First-principles data

compound & space group & method & formation energy from the elements [eV/atom] \\
\hline
orthorhombic Y$_2$Co$_2$In & Cmmm, no. 65 & r2SCAN meta-GGA & -0.34 \\